Simulation summary

crystal; symmetry; method; result
Ta6CoRh5; Immm; r2SCAN; "average volume of tantalum atoms by Bader partitioning 13.9 Å3; average volume of cobalt atoms by Bader partitioning 13.6 Å3; average volume of rhodium atoms by Bader partitioning 17.5 Å3"
K3Tl3CrBr8; C2/m; HSE06; "calculated lowest direct bandgap 2.93 eV; calculated band gap in the presence of spin-orbit coupling 2.85 eV"
TlAgThSe3; Cmcm; r2SCAN+rVV10; me* 0.84 m₀
MgTl2Pb; P4/nmm; r2SCAN; formation energy -0.04 eV/atom
RbNiUS3; Cmcm; r2SCAN; formation energy -1.48 eV/atom
CuAu4Zn3; I4/mmm; r2SCAN; "ε2^inter(3 eV) 9.9; ε2^inter(5 eV) 4.5"
MnFe2I6Br2; P-3; r2SCAN+U+rVV10; valence-band hole effective mass within the ab plane 1.0 m₀
Ti2VRu3; P4/mmm; r2SCAN; formation energy -0.65 eV/atom